Calculated properties

Cd3ZnTe4 [Cm] | HSE06 (remark: doubtful: it includes the strain energy of another functional's geometry) | heat of formation -0.57 eV per atom
MgCoNi2N [P4/mmm] | LDA | magnetic moment 0.25 μ_B/atom
Ba2ZnSi3 [Fmmm], magnesium substitutional on zinc (Mg_Zn), 1 out of 4 | HSE06 | density of electronic states g(E) within roughly 0.4 eV on either side of the Fermi level 0.365 states/eV per atom
ZrSnS4 [Cm], two-dimensional crystal, N = 4 layers | r2SCAN+D3(BJ) | E_vac − E_VBM 6.83 eV